Computed values

Task: estimate the r2SCAN meta-GGA result for Si on the Mg site in wolframite-type magnesium molybdate in #13 (substitution level 1/4) (remark: doubtful: two programs disagree under PBEsol).
Answer: largest local magnetic moment (spin contribution) 0.508 Bohr magnetons

Q: What does r2SCAN meta-GGA give for Hf3RhCo2 in P4/mmm (remark: doubtful)?
A: The largest local magnetic moment (spin contribution) is 1.416 Bohr magnetons.